Computed values

According to r2SCAN+rVV10, LaRe2SiC [Cmcm] has a DOS within ~0.2 eV of E<sub>F</sub> of 0.470 states/eV per atom. At the PBE0@PBE level, a two-dimensional (2D) nanosheet of InSe shows an ionization energy of 6.77 eV. At the GGA-PBEsol level, TiBaO<sub>2</sub>S [#6] (remark: doubtful) shows a CBM effective mass of 0.98 mₑ. At the HSEsol level, ordered Cd<sub>0.75</sub>Hg<sub>0.25</sub>Se [#215] shows a theoretical direct gap E<sub>g</sub>,dir of 0.979 eV. According to GGA-PBEsol, TaFeO<sub>4</sub> [#22] has a volumetric mass density of 6.823 g cm⁻³, an average nearest-neighbor distance of 1.968 Å, an a of 5.434 Å, a lattice constant b of 5.435 Å, a unit-cell parameter c of 9.914 Å and an average nearest-neighbor distance at the 6-coordinate Ta site of 1.972 Å. According to optB88-vdW, MoCrN<sub>2</sub> [#166] (remark: not the ground state) has a total magnetic moment per atom of 0.69 μ_B/atom. At the r²SCAN level, WNiO<sub>4</sub> [#13] (+3% strain applied along the [100] axis) (remark: not the ground state) shows a frequency of the lowest Γ-point optical mode (negative values denote imaginary frequencies) of 94.50 cm⁻¹. At the GFN1-xTB (tight binding) level, MnP-type NiSi [#62] ((001) biaxial strain, ε = +2%) (remark: doubtful: it relaxed to a cell whose proportions differ from the given one's by over 8%) shows an E<sub>strained</sub> − E<sub>unstrained</sub> of 3.323 meV atom⁻¹ and a half-trace of the in-plane stress tensor (compression negative) of 2.267 GPa. According to PBE+U, Ni<sub>2</sub>AuLi<sub>3</sub>O<sub>4</sub> [#70] has an enthalpy of formation of -1.24 eV per atom. According to rev-vdW-DF2, HfSSe [#156] ((0001) biaxial strain, ε = -3%) has a mean atomic volume of 22.5 Å3/atom. According to GGA-PBEsol, Sn2GeSiO8 [C2/m] has an enthalpy of formation of -1.92 eV per atom. According to r²SCAN, ordered Cd<sub>0.5</sub>Hg<sub>0.5</sub>Te [#115] has a theoretical direct gap E<sub>g</sub>,dir of 0.264 eV. At the GGA-PBE level, Zr<sub>3</sub>O [#167] shows a DOS within ~0.2 eV of E<sub>F</sub> of 0.443 states/eV per atom. According to vdW-DF-C09, ordered NbS<sub>1.5</sub>Se<sub>0.5</sub> [#164] (P-3m1-ordered, unlike-pair fraction 5%) (remark: doubtful: it includes the strain energy of another functional's geometry) has an energy difference ΔE with respect to the P3m1 arrangement having 20% dissimilar-atom pairs of 0.635 meV atom⁻¹. According to GGA-PBEsol, Mg2YbSb2 [P-3m1] ((0001) in-plane biaxial strain of +0.75%) has a frequency of the lowest Γ-point optical mode (negative values denote imaginary frequencies) of 79.03 cm⁻¹. At the PBE+U level, Co3VPO8 [C2/m] shows a total magnetic moment per atom of 0.00 μ_B/atom.